1. Ag5In (#123): DFT (r2SCAN) formation energy from the elements 0.0 eV per atom
2. TiTa2Si6 (C222): DFT (r2SCAN) atomic volume 14 Å³/atom
3. Ni4SiAs3 (#187): SCAN+rVV10 (remark: doubtful: it includes the strain energy of another functional's geometry) formation energy from the elements -0.4 eV per atom
4. LaPd3Si (#99): DFT-PBEsol DOS near E_F (about ±0.2 eV) 0.582 states/eV per atom, Hill shear modulus 42.19 GPa, E_VRH 114.3 GPa, C11 177.6 GPa, C12 78.78 GPa, C13 123.5 GPa
5. WSeTe (#164): rVV10 theoretical density 8.992 g/cc, mean nearest-neighbor separation 2.686 angstrom, length of lattice vector a 3.487 angstrom, c 13.69 angstrom, W-site bond length averaged over the 6 nearest neighbours 2.686 angstrom
6. Cd6Zn2SSe7 (#156), +1.5% biaxial strain in the (0001) plane: DFT-PBEsol strain energy 3.226 meV/atom, half-trace of the in-plane stress tensor (compression negative) 1.300 GPa
7. Sc6Li2CdGa3 (#71): r²SCAN+rVV10 DOS near E_F (about ±0.4 eV) 0.698 states/eV per atom
8. PbHg3Te4 (#215): DFT (r2SCAN) (remark: without LO-TO splitting) highest-frequency Γ mode without LO–TO splitting 117 cm⁻¹
9. half-Heusler LiMgSb: DFT-PBEsol Hill-averaged Poisson ratio 0.222, isotropic aggregate V_P 4.600 km s⁻¹, isotropic aggregate V_S 2.751 km s⁻¹, elastic Debye temperature θ_D 314.1 K
10. Ca3SeC3 (#187), +2% biaxial strain in the (0001) plane: DFT-PBEsol strain energy 7.223 meV/atom, half-trace of the in-plane stress tensor (compression negative) 3.159 GPa
11. MnNbPt2 (P4/mmm): MS-B86bl atomic volume 15 Å³/atom
12. Hg4MgS5 (R3m): DFT-PBEsol Hill shear modulus 15.94 GPa, E_VRH 43.90 GPa, C11 87.69 GPa, C12 49.67 GPa, C13 42.64 GPa, C33 89.68 GPa
13. In3Al2N2As3 (#160), on the lattice of In3Al2N2P3: TM calculated E_gap 0.0 eV
14. MgZn4Te5 (#119): PET-MAD-S 1.6 (machine-learned potential) (remark: without LO-TO splitting) highest-frequency Γ mode without LO–TO splitting 301 cm⁻¹
15. NaLi2Zr3Rh3Sn3 (#44), at 6 GPa: hybrid DFT (HSE06) minimum optical phonon frequency ω_min at the Γ point (imaginary modes negative) 108.5 cm⁻¹
16. K3Lu3Se2S4 (#12): CAM-B3LYP bulk modulus B_0 44 GPa